Calculated properties

According to r²SCAN on HSE06 geometries, the H(i)-Sc(Mg) associate in rock-salt MgO (charge +1, spin 1/2, about C3v symmetry, nucleus: Sc with 1 H at 1.93 Å and 6 O at 2.11 to 2.13 Å, part of the defect, 1.93 Å from the atom with the most spin) (remark: transition-metal guests' couplings missed their lab check; this charge is never the stable one) has an isotropic component of the ⁴⁵Sc hyperfine interaction of -7.53 MHz and a ⁴⁵Sc dipolar hyperfine coupling constant T (A∥ = a_iso + 2T) of 7.96 MHz.
According to DD-PBE0 on HSE06 geometries, Sc(Si) in sinoite (Si2N2O) (charge 0, spin 1/2, about C1 symmetry, nucleus: Sc with 1 O at 1.87 Å and 4 N at 1.98 to 2.86 Å, part of the defect, 2.19 Å from the atom with the most spin) (remark: transition-metal guests' couplings missed their lab check) has an isotropic component of the ⁴⁵Sc hyperfine interaction of -23.4 MHz and a ⁴⁵Sc dipolar hyperfine coupling constant T (A∥ = a_iso + 2T) of -0.60 MHz.
According to DD-PBE0 on HSE06 geometries, S on N's site next to Sc on Al's site in wurtzite AlN [P63mc] (charge 0, spin 1/2, about Cs symmetry, nucleus: Sc with 4 N at 2.05 to 2.46 Å and 1 S at 2.39 Å, part of the defect and with the most spin) (remark: transition-metal guests' couplings missed their lab check; the orbital term is left out, and may be large) has an isotropic component of the ⁴⁵Sc hyperfine interaction of -66.9 MHz and a ⁴⁵Sc dipolar hyperfine coupling constant T (A∥ = a_iso + 2T) of -24.5 MHz.
At the r²SCAN on HSE06 geometries level, Fe on Ga's site next to Sc on Ga's site in wurtzite GaN [P63mc] (charge +1, spin 2, about C1 symmetry, nucleus: Sc with 4 N at 2.04 to 2.13 Å, part of the defect, 3.2 Å from the atom with the most spin) (remark: transition-metal guests' couplings missed their lab check) shows an isotropic component of the ⁴⁵Sc hyperfine interaction of 4.28 MHz and a ⁴⁵Sc dipolar hyperfine coupling constant T (A∥ = a_iso + 2T) of 0.62 MHz.
At the HSE06 level, the Sc(Si)-B(C) associate in 4H-SiC (4H polytype, charge -1, spin 1/2, on the hexagonal site of C and the quasi-cubic site of Si, about Cs symmetry, nucleus: Sc with 3 C at 2.11 to 2.15 Å and 1 B at 2.15 Å, part of the defect, 2.15 Å from the atom with the most spin) (remark: transition-metal guests' couplings missed their lab check; the orbital term is left out, and may be large) shows an isotropic component of the ⁴⁵Sc hyperfine interaction of 231 MHz and a ⁴⁵Sc dipolar hyperfine coupling constant T (A∥ = a_iso + 2T) of 33.0 MHz.